Calculated properties

| formula | symmetry | case | method | remark | result |
|---|---|---|---|---|---|
| (1 1 0)-oriented Ba4Mg3Ag surface | P4/mmm, tetragonal | 11.9 Å film | HISS | - | calculated bandgap energy 0.00 eV |
| TiPt3Se8 | P-3m1, trigonal | neutral vacant platinum site (site 2 of 2), 36-atom cell, from the pure elements | PET-MAD-S 1.6 (machine-learned potential) | doubtful: it includes the strain energy of another functional's geometry | E_form 3.63 eV |
| Ra2ZnBi2 | Ibam, orthorhombic | - | PET-MAD-S 1.6 (machine-learned potential) | - | arithmetic mean of the Voigt and Reuss shear moduli 15.18 GPa; Hill Young's modulus EH 39.31 GPa; polycrystalline Poisson's ratio ν (Hill average) 0.295; polycrystalline longitudinal elastic wave velocity vl 2.606 km/s; polycrystalline shear wave velocity 1.406 km/s; Debye temperature from elastic constants 136.1 K |
| Ag2ZnSnS2Te2 | Fmm2, orthorhombic | neutral tin on the tellurium site, 32-atom cell, from the pure elements | r2SCAN+SOC | doubtful: it includes the strain energy of another functional's geometry | E_form 0.48 eV |
| ReTe2 | - | sheet | r2SCAN | - | electron affinity χ 3.73 eV |
| NbCr2Se6 | - | neutral vacant selenium site (next to 2 Cr and 1 Nb) in a sheet, 27-atom cell | LDA | doubtful: the result may have an error that comes from the set-up or the analysis | vacuum work function 5.29 eV |
| La2AsSe | Pmmn, orthorhombic | neutral vacant selenium site, 32-atom cell, from the pure elements | r2SCAN | - | E_form 5.17 eV |
| (11-20)-oriented BaSrPdAl surface | R3m, rhombohedral | 6.6 Å film | r2SCAN+D3(BJ) | - | DOS within ~0.2 eV of EF 0.923 states/eV per atom |
| MgYPdAu | F-43m | (110) surface, 11.9 Å film | optB86b-vdW | - | vacuum work function 3.57 eV |
| Sc5RhPd4 | P4/mmm, tetragonal | - | PBEsol | doubtful: the k-mesh, or the interpolation on it, may be too coarse | DOS within ~0.2 eV of EF 0.633 states/eV per atom |
| PdSnSe4 | C2/m, monoclinic | substitutional tellurium on the selenium site (next to 2 Pd and 1 Sn), 1 in 24 | r2SCAN+D3(BJ) | - | cell parameter a 11.65 Å; b lattice parameter 3.794 Å; c 6.495 Å; ⟨dNN⟩ (dopant site, 3-fold coordination) 2.726 Å; volume change per atom 0.968 % |
| Ca3PdIn3Ge2 | P-62m | (10-10) surface, 18.9 Å film | r2SCAN+SOC | doubtful: it includes the strain energy of another functional's geometry | specific surface energy 0.94 J/m² |